Simulation summary

| Formula | Symmetry | Method | Result |
|---|---|---|---|
| cesium potassium thallium bromide (Cs3KTl2Br6) | C2/m, #12 | r2SCAN+rVV10 | Cs 5p PDOS per atom integrated over occupied states 6.0; occupied Cs 5p band center relative to the valence band maximum -7.08 eV; K 3p PDOS per atom integrated over occupied states 6.0; occupied K 3p band center relative to the valence band maximum -12.16 eV; Tl 6s PDOS per atom integrated over occupied states 2.0; occupied Tl 6s band center relative to the valence band maximum -3.27 eV |
| copper palladium selenide (CuPd4Se8) | R-3m, #166 | r2SCAN | width of the energy range where the principal components of Re ε differ in sign 0.00 eV; average interband contribution to Im(ε) in the 800–2500 nm range 29 |
| ordered Mg0.75Zn0.25O | Cmmm, #65 | r2SCAN | stiffness matrix element C11 338 GPa; stiffness matrix element C12 119 GPa; stiffness matrix element C13 61.8 GPa; stiffness matrix element C22 287 GPa; stiffness matrix element C23 113 GPa; stiffness matrix element C33 344 GPa |
| SrPa(BO3)2 | R-3, #148 | r2SCAN shifted to the HSE06 gap | RI (long-wavelength limit) 1.72; clamped-ion dielectric permittivity ε(∞) 2.96; refractive index at 589 nm 1.74; long-wavelength Δn 0.063; birefringence at 589 nm 0.065; Abbe coefficient 52 |
| intermetallic Ba2Mg6Zn | C2/m, #12 | r2SCAN | ⟨q_Bader⟩(Ba) 1.01 e; ⟨q_Bader⟩(Mg) -0.04 e; ⟨q_Bader⟩(Zn) -1.78 e |
| Sc5Co4Ru | P4/mmm | r2SCAN | ⟨V_Bader⟩(Sc) 10.6 Å3; ⟨V_Bader⟩(Co) 20.2 Å3; ⟨V_Bader⟩(Ru) 23.0 Å3 |
| strontium silver indium germanide (SrAg2InGe) | Imm2, #44 | r2SCAN | volume 23.4 Å³ per atom |
| intermetallic LaPd4Cu2Al | R-3m, #166 | r2SCAN | volume 16.6 Å³ per atom |